Simulation summary

## zinc-blende GaAs, Si(Ga), charge +1, Td symmetry
RPBE at r2SCAN's lattice results
average distance between the defect Si and its 4 neighbouring As atoms in a supercell of 64 lattice sites sampled at a single k-point: 2.393 angstrom